According to HSE06, Na4Au2I5Cl (C2/m) has a ⟨d⟩ from the Au site to its 5 NNs of 2.975 angstrom.